r2SCAN with half a core hole predicts that the O atom (of those within 4 Å) whose 1s level changes most at an O vacancy (charge +2) in In-Ga-Zn oxide (amorphous, 3:1:1 metal atomic ratio) (remark: such values missed their lab check; a learned potential made the glass; some sites aren't minima in HSE06; some sites include a lasting rearrangement of the glass) has a scatter (1σ) of the shift of the centroid of the O K-edge absorption (over 34 sites) of 0.19 eV, a shift of the centroid of the O K-edge absorption (relative to the same atom without the defect, mean over the 5 sites where it's bonded to 2 In, 1 Ga and 1 Zn) of -0.22 eV, a shift of the centroid of the O K-edge absorption (relative to the same atom without the defect, mean over the 4 sites where it's bonded to 3 In) of -0.21 eV, a shift of the centroid of the O K-edge absorption (relative to the same atom without the defect, mean over the 4 sites where it's bonded to 4 In) of -0.30 eV and a shift of the centroid of the O K-edge absorption (relative to the same atom without the defect, mean over the 5 sites where it's bonded to 1 In, 1 Ga and 1 Zn) of -0.16 eV.